Zr3NbN4 (I4/mmm, No. 139) | r2SCAN+SOC | N(E) within ~0.2 eV of E_F: 0.381 states/eV per atom